a single Sn adatom on the Cu(110) surface was studied in RPBE (remark: the same calculation in r2SCAN+rVV10 missed its lab check on barriers), where its hopping barrier along the easiest diffusion direction equals 0.227 eV, its activation energy for surface diffusion by hopping, second-lowest-barrier direction equals 1.070 eV and its adatom–surface atom exchange barrier, E_ex equals 0.292 eV.